{"compound": "zinc-blende AlAs", "space_group": "F-43m", "system": "(110) surface, 10.0 Å film", "method": "DFT-PBEsol", "EA [eV]": 4.66, "measured": "AlAs (zincblende, F-43m): electron affinity 3.5 eV (298 K)"}
{"compound": "YMoN3 (010)", "space_group": "#11", "system": "3.6 Å film", "method": "HISS", "EA [eV]": 2.27}
{"compound": "BaCuSF", "system": "film with its surfaces parallel to the (100) planes, about 8 Å thick, with Br for the outermost F", "method": "optB86b-vdW", "EA [eV]": 3.27}
{"compound": "AgCd2AlS4 (100)", "space_group": "#121", "system": "14.3 Å film", "method": "DFT-PBEsol", "EA [eV]": 5.11}
{"compound": "ordered In0.8Ga0.2As (100)", "space_group": "#82", "system": "14.2 Å film", "method": "DFT-PBEsol", "EA [eV]": 3.99}
{"compound": "ordered Cd0.75Hg0.25Te (11-20)", "space_group": "#156", "system": "4.6 Å film", "method": "DFT-PBEsol", "EA [eV]": 3.37}
{"compound": "KRhSe2 (11-20)", "space_group": "#160", "system": "9.6 Å film", "method": "DFT-PBEsol", "EA [eV]": 3.49}
{"compound": "KNa2VSe4 (100)", "space_group": "#121", "system": "11.2 Å film", "method": "DFT-r2SCAN", "EA [eV]": 4.60}
{"compound": "SrSiV2O8", "space_group": "P-3", "system": "(10-10) surface, 13.8 Å film", "method": "rVV10", "EA [eV]": 5.60}
{"compound": "SrN6 (010)", "space_group": "#70", "system": "5.7 Å film", "method": "DFT (LDA)", "EA [eV]": 2.26}
{"compound": "BaMgF4 (010)", "space_group": "#36", "system": "21.9 Å film", "method": "DFT-r2SCAN", "EA [eV]": 0.89}
{"compound": "Ga5AlN3Sb3 (010)", "space_group": "#8", "system": "5.6 Å film", "method": "TASK", "EA [eV]": 3.66}
{"compound": "Sn2HgS3", "space_group": "I4/mmm", "system": "(100) surface, 8.1 Å film", "method": "DFT-r2SCAN", "EA [eV]": 3.53}
{"compound": "ordered In0.75Al0.25Sb (11-20)", "space_group": "#156", "system": "9.1 Å film", "method": "DFT-PBEsol", "EA [eV]": 3.85}
{"compound": "Li2SnF6 (001)", "space_group": "#136", "system": "4.6 Å film", "method": "DFT (LDA)", "EA [eV]": 3.51}
{"compound": "TiMnO4 (100)", "space_group": "#119", "system": "3.7 Å film", "method": "DFT-r2SCAN", "EA [eV]": 5.77}
{"compound": "ordered MoS0.5SeTe0.5", "system": "bromine on the sulfur site (Br_S) in a sheet, 25% Br", "method": "HSE12s", "remark": "doubtful: the k-mesh, or the interpolation on it, may be too coarse", "EA [eV]": 3.67}
{"compound": "CaAlSi", "space_group": "I41md", "system": "(100) surface, 4.2 Å film", "method": "DFT-PBEsol", "EA [eV]": 3.03}
{"compound": "Cs2CaCl2I2", "space_group": "I4/mmm", "system": "(100) surface, 5.4 Å film", "method": "GAM", "EA [eV]": 1.73}
{"compound": "TiTaO4", "space_group": "P2/c", "system": "(001) surface, 5.0 Å film", "method": "r2SCAN+rVV10", "EA [eV]": 4.10}
{"compound": "Sn2GeSi", "space_group": "P21/m", "system": "(001) surface, 7.0 Å film, hydrogen-capped", "method": "r2SCAN+rVV10", "EA [eV]": 3.84}
{"compound": "Cs2CrF6", "system": "(110) film, about 13 Å thick", "method": "DFT-r2SCAN", "EA [eV]": 6.08}
{"compound": "BaCdBiF (100)", "space_group": "#129", "system": "4.6 Å film", "method": "DFT-HSE06", "EA [eV]": 2.78}
{"compound": "Sb3AsS6", "space_group": "P21/m", "system": "sheet, 2 layers", "method": "rVV10", "EA [eV]": 4.83}